InGa2AsSb2 (space group No. 156), Sn_Sb (next to 1 Ga and 3 In), substitution level 1/8 by DFT-PBEsol -> average DOS within approximately ±0.4 eV of the Fermi level 0.121 states/eV per atom
MgScNi (space group No. 63), (001)-oriented surface, 7.5 Å slab by HSEsol (remark: doubtful: it includes the strain energy of another functional's geometry) -> surface energy per unit area 1.4 J m-2
LiVSi2O6 (space group No. 15), (110)-oriented surface, 12.5 Å slab by DFT-HSE06 -> surface energy per unit area 0.8 J m-2
CoTeO3 (space group Pnma), (001) surface, 10.5 Å film by DFT-r2SCAN (remark: not the ground state) -> conduction band minimum below the vacuum level 3.6 eV
Ti7VMo4Co4 (space group No. 71), pair in the close arrangement by DFT-r2SCAN -> average DOS within approximately ±0.4 eV of the Fermi level 0.759 states/eV per atom, E(pair) − E(isolated defects) 0.018 eV
Ba5Ag (space group P4/mmm), (110) surface, 8.8 Å film by DFT-r2SCAN -> average DOS within approximately ±0.2 eV of the Fermi level 1.429 states/eV per atom
CdHg2SeTe2 (space group No. 44), (100)-oriented surface, 6.8 Å slab by DFT-r2SCAN -> conduction band minimum below the vacuum level 4.3 eV
MgVRu2 (space group No. 123), (110)-oriented surface, 4.2 Å slab by r2SCAN+rVV10 -> average DOS within approximately ±0.2 eV of the Fermi level 1.012 states/eV per atom